1. Rb3AgAu3 in Imm2: r²SCAN+rVV10 density 6.88 g/cm³, energy above competing phases 67 meV/atom, cohesive energy 2.58 eV/atom, states at Fermi level 0.17 per eV per atom
2. Dy3PaNi4B16 in I-4m2: r2SCAN density 7.80 g/cm³, energy above competing phases 3 meV/atom, states at Fermi level 0.38 per eV per atom
3. Hf6Se2S in P-3m1: r2SCAN density 11.47 g/cm³, energy above competing phases 16 meV/atom, cohesive energy 6.18 eV/atom, states at Fermi level 0.39 per eV per atom
4. rock-salt YS in Fm-3m: r2SCAN density 4.76 g/cm³, energy above competing phases -28 meV/atom, cohesive energy 5.80 eV/atom, states at Fermi level 0.45 per eV per atom; vs observed: density 4.92 g/cm³ (cubic)